DFT results

Within r2SCAN meta-GGA, SrCaRuO4 (space group I4mm) (remark: doubtful: it includes the strain energy of another functional's geometry) is found to have an E_f of -2.31 eV atom⁻¹.
monoclinic Sn₂Si₄C₅Ge (space group Cm) was studied in PET-OMAD-S (machine-learned potential), where its E_f equals 0.25 eV atom⁻¹.
Within DFT (PBE), NiCuIn (space group P3m1) (remark: doubtful: it includes the strain energy of another functional's geometry) is found to have an E_f of 0.02 eV atom⁻¹.
Within DFT (PBEsol), tetragonal Ba₂ZrSnO₆ (space group P4/mmm) is found to have an E_f of -2.86 eV atom⁻¹.
Within DFT-LDA, hexagonal NbMoN₂Br₂ (space group P-6m2) (remark: doubtful: it includes the strain energy of another functional's geometry) is found to have an E_f of -0.29 eV atom⁻¹.
hexagonal Sr₅As₃H (space group P6₃/mcm) was studied in PET-OMAD-S (machine-learned potential), where its E_f equals -1.08 eV atom⁻¹.
Within DFT (PBE), W6Mo (space group Fmmm) is found to have an E_f of 0.00 eV atom⁻¹.
rhombohedral LaYAl₂O₆ (space group R32) was studied in DFT (PBE) (remark: doubtful: it includes the strain energy of another functional's geometry), where its E_f equals -3.23 eV atom⁻¹.
Cd3P2 (space group Pn-3m) was studied in PET-OMat-S (machine-learned potential), where its E_f equals 0.12 eV atom⁻¹. Measurements on Cd3P2 (P42/nmc) find a formation enthalpy of -113 kJ/mol (298 K).
hexagonal Mn₂P (space group P-62m) was studied in SevenNet-0 (machine-learned potential), where its E_f equals -0.54 eV atom⁻¹.
Within SevenNet-l3i5 (machine-learned potential), tetragonal AuIn₄ (space group I4/mmm) is found to have an E_f of -0.07 eV atom⁻¹.
Within DFT (PBEsol), Pb2HfZrO6 (space group I4/m) (remark: doubtful: it includes the strain energy of another functional's geometry) is found to have an E_f of -2.54 eV atom⁻¹.